Simulation summary

| compound | space group | case | theory | remark | result |
|---|---|---|---|---|---|
| α-cristobalite SiO₂(101) surface with 4.9 single silanol groups per nm² | - | band of the O-H stretch of OH bonded to Si (2 modes per cell) at the reacting site after the step O-HfBr3* + H2O → O-HfBr2(OH)* + HBr (earlier: HfBr4 binds at O-H and loses Br as HBr), 1.6 nm² cell | rev-vdW-DF2 | such values missed their lab check in r2SCAN+rVV10; the product may have lower forms | harmonic band position averaged over modes with intensities as weights 3652 cm-1 |
| [WF₃(OH)(H₂O)₂] dissolved in water | - | octahedral, triplet | B3LYP-D4/C-PCM with no outer waters | - | shortest W–F bond distance 1.950 Å; longest W–F bond length 1.997 Å; W–OH bond length 1.915 Å; min. W–water bond length 2.190 Å; length of the longest tungsten–water bond 2.262 Å |
| an As dangling bond (backed by two Ga and one In) near the interface of Al2O3 on In0.5Ga0.5As(110) | - | 1.0 Å into the In0.5Ga0.5As from interface 1, the upper (110) face of In0.5Ga0.5As against Al2O3, total charge 0, reaction: As• + H2O → As-OH + H | r²SCAN+rVV10 | one path at one site in one model; the released atom ends up bonded, not free; an end point may not be fully relaxed; the climb out of an intermediate well exceeds this barrier; more than one step, with one saddle converged; not checked against measurements | energy of the transition state relative to the final state 0.21 eV |
| corundum (Al₂O₃) | - | Mg_Al-C_Al associate, charge +3, spin 3/2, about C1 symmetry, nucleus: O with 4 Al at 1.88 to 2.07 Å, 4.59 Å from the atom with the most spin | DFT-HSE06 | the ground state is unsure | p-projected spin magnetization within the atom's PAW sphere 0.213 electrons |
| wurtzite AlN | P6₃mc | C_N-Be_Al associate, charge -1, spin 1/2, about C3v symmetry, nucleus: Al with 4 N at 1.89 to 1.93 Å, 2.94 Å from the atom with the most spin | PBEsol on HSE06 geometries | - | aluminum-27 nuclear quadrupole coupling eQV_zz/h 3.92 MHz; N↑ − N↓ in the atom's Voronoi cell 0.006 electrons |
| oxidation of the Si-Si bond in the silicon cluster model Si(SiH₃)₂F-SiH₃ by H₂SO₅ in aqueous solution | - | 3 further explicit waters, etchant at 1 mol/L, its parts already together, multistep oxidation | ωB97M-V/SMD//B3LYP-D4 | this method missed its lab check | gas-phase ΔE_el part of the activation Gibbs energy at 25 °C 179.2 kJ mol⁻¹; implicit solvation term in ΔG‡ (25 °C) -132.6 kJ mol⁻¹; ZPE contribution to ΔG‡ at 25 °C 1.0 kJ mol⁻¹; thermal enthalpy term in the activation free energy at 25 °C -0.1 kJ mol⁻¹; entropy term (-TΔS) of the free energy barrier at 25 °C 55.6 kJ mol⁻¹ |
| ordered Mg₀.₇₅Cd₀.₂₅Te | P4̄3m | Li_Mg, an ordered alloy | DFT-HSE06 | spin-orbit coupling matters here, and is left out; the host's gap may be too narrow; not checked against measurements | E(−/+) - E_VBM 0.41 eV; E_CBM - E(−/+) 2.34 eV |
| antipolar orthorhombic (Pbca) Hf0.5Zr0.5O2 with La on 6.25% of the cation sites and P on 6.25% of the cation sites | - | stress-free, one quasi-random Hf14Zr14La2P2O64 cell | DFT (LDA) | not checked against measurements; the polar phase is strongly distorted; a more distorted form of the stress-free polar phase is lower | relative energy with respect to the ferroelectric Pca2_1 phase -10.5 meV per formula unit |
| polar orthorhombic (Pca21) Hf₀.₅Zr₀.₅O₂ with Gd on 12.5% of the cation sites and F on 6.25% of the anion sites | - | stress-free, one quasi-random Hf14Zr14Gd4O60F4 cell, uniform polarization reversal with oxygen crossing the cation planes, through Pbcm | r²SCAN+rVV10 | this method missed its lab check; real films switch at far lower fields | forward intrinsic coercive field (maximum-slope estimate from the switching path) 15.1 MV/cm; intrinsic coercive field for backward switching, from the steepest slope of the energy path 14.4 MV/cm |
| zincblende InP | F4̄3m | V_P-N_P associate, charge +1 | DFT-r2SCAN | such values missed their lab check, which had only other elements; one k-point can split like atoms by about 0.3 eV | initial-state ΔBE(P 2p) vs. defect-free crystal (single atom at r = 6.2 Å from defect center) 0.18 eV |
| the reaction SiHCl3* → SiHCl2* + Cl* on Si-terminated NbSi2(10-12) precovered with 11.7 F per nm² | - | 1.53 nm² cell | optB88-vdW//rev-vdW-DF2 | the same calculation in rev-vdW-DF2 missed its lab check on clean surfaces' barriers; the layer has a lower arrangement that the search missed; the barrier may be too high, as the path starts above the reactants' lowest state; the surface itself rearranges; counts from the reactant's rearranged layer; the top may be too high, as its layer is in a higher form than the reactant's; may include a further rebuilding of the surface | transition-state energy relative to the gas-phase reactant 1.04 eV |
| In-Ga-Zn oxide (amorphous, 4:1:1 metal atomic ratio) | - | O atom (neighbours Ga at 1.95 Å (which has 5 O), In at 2.14 Å (5 O), In at 2.16 Å (6 O), In at 2.20 Å (6 O)), defect-free, quenched sample 5 | HSE06 ΔSCF on r²SCAN geometries | not checked against measurements; a learned potential made the glass | O 1s core-level binding energy shift relative to the O average in the defect-free film 0.07 eV |
| Rh(CH2CHCH2)(CO)2 adsorbed on Si-terminated MnP-type RhSi(011) (axes b < a < c) precovered with 3.8 CH2CHCH2 per nm² | - | 1.58 nm² cell | rev-vdW-DF2 | the layer has a lower arrangement that the search missed | q_Bader(ads) -1.32 e; work function shift upon adsorption 0.17 eV; highest harmonic wavenumber of the adsorbate 3154 cm-1 |
| clean Ru(0001) surface | - | band of the Ru-C stretch of CH bonded to two C and Ru (mixed with the skeletal bend at CH bonded to two C and Ru; the higher in wavenumber of 2 such; one mode per cell) at the reacting site after the step RuCp2 → Ru(C5H5)* + C5H5*, 1.0 nm² cell | r²SCAN+rVV10 | the product may have lower forms | average length of the bonds undergoing the stretching vibration 2.172 Å; Cartesian interatomic force constant along the bond 5.2 eV/Å²; relative weight of the specified vibration in the band 47 % |
| *Al(CH₃)₃ → *Al(CH₃)₂ + *CH₃ on IrAl(110) (Al/Ir-terminated, Ir precoverage 15.6 nm⁻²) | - | 1.02 nm² cell | RPBE//rev-vdW-DF2 | no saddle, as the path falls straight to the products; a reactant or product has no intact minimum | E_max(proposed path) − E(gas-phase reactant) -1.47 eV |
| aqueous conversion of [Sn(C2H4NO2)2(OH)2] (distorted octahedral, singlet, ligand bound by 2 amine N and 2 carboxyl O) to [Sn(C2H4NO2)(C2H5NO2)(OH)3] (octahedral, singlet, ligand bound by 1 amine N and 2 carboxyl O, protonated at amine N) | - | balanced by liquid water; ligand, in any protonation state: glycinate | PBE0-D3(BJ)/SMD//B3LYP-D4 with no outer waters | not checked against measurements | standard Gibbs energy change at 25 °C 26.9 kJ mol⁻¹ |